TM gives NiCu$_2$Pt [P4/mmm, tetragonal] a D(E) averaged from about 0.2 eV below to about 0.2 eV above E$_F$ of 1.192 states/eV per atom and a mean Fermi speed of 2.828 10⁵ m/s.
r2SCAN meta-GGA predicts that W$_6$RhNi [Pm$\bar{3}$, cubic] has a D(E) averaged from about 0.2 eV below to about 0.2 eV above E$_F$ of 1.084 states/eV per atom.